Crystal	Space group	Case	Theory	Remark	Result
Pt	Fm-3m, no. 225	(111) intrinsic stacking fault	r²SCAN	rough	expansion normal to the fault 0.08 Å
GaAs	F-43m, no. 216	(111) CTB, ortho-twin, ε∥ = −2% (biaxial)	r²SCAN	-	expansion normal to the fault 0.01 Å; step in an electron's potential energy across the fault (going towards the cation face) -0.007 eV
GaP	F-43m, no. 216	(111) CTB, rotational twin, free-hole concentration 10×10²⁰ cm⁻³	r²SCAN	-	expansion normal to the fault 0.02 Å
SiC	F-43m, no. 216	extrinsic-type stacking fault on the (111) plane	r²SCAN	-	expansion normal to the fault 0.015 Å; step in an electron's potential energy across the fault (going towards the cation face) 0.253 eV
Ge	P63/mmc, no. 194	cubic stacking band of 4 layers on (0001), upper and lower faces combined	r²SCAN	-	expansion normal to the fault -0.092 Å
ZnSe	F-43m, no. 216	(111) CTB, rotation twin, n = 2×10²⁰ cm⁻³	r²SCAN	-	expansion normal to the fault 0.013 Å
(111) intrinsic stacking fault in a random fcc Cu0.917In0.083 alloy	-	before any segregation	r²SCAN	rough	expansion normal to the fault 0.01 Å
GaN	P63mc, no. 186	IDB*-type inversion domain boundary on the (10-10) plane	r²SCAN	-	expansion normal to the fault 0.044 Å
generalized stacking fault at half of the 1/6[11-2] displacement on (111) in a random fcc Cu0.917Ti0.083 alloy	-	before any segregation	r²SCAN	this method probably overstates the magnetism; rough	expansion normal to the fault 0.05 Å
Ti	P63/mmc, no. 194	(0001) I1 intrinsic stacking fault, εxx = εyy = −2%, with x and y in the plane	r²SCAN	rough	expansion normal to the fault 0.04 Å
C	Fd-3m, no. 227	(111) CTB, at an electron carrier density ne of 10×10^20 cm^-3	r²SCAN	-	expansion normal to the fault 0.026 Å
GaSb	F-43m, no. 216	antiphase boundary with (110) as its boundary plane, 3% tensile strain normal to the plane, including the work done against the constant normal stress	r²SCAN	-	expansion normal to the fault 0.015 Å
generalized stacking fault at half of the 1/6[11-2] displacement on (111) in a random fcc Cu0.667Zn0.333 alloy	-	before any segregation	r²SCAN	rough	expansion normal to the fault 0.04 Å
Re	P63/mmc, no. 194	I2-type BSF on (0001), ε∥ = +2% (biaxial, in-plane, tension positive)	r²SCAN	rough	expansion normal to the fault 0.01 Å
AlAs	F-43m	antiphase boundary on (110), after sliding sideways from the ideal structure, with 2×10²⁰ free electrons per cm³	r²SCAN	-	expansion normal to the fault 0.106 Å
Cu3Au	Pm-3m, no. 221	antiphase boundary with (001) as its boundary plane, R = 1/2[110]	r²SCAN	rough	expansion normal to the fault 0.02 Å